{"compound": "NbNaNF₃", "space_group": "#36", "method": "r²SCAN+rVV10", "enthalpy of formation [eV atom⁻¹]": -2.58}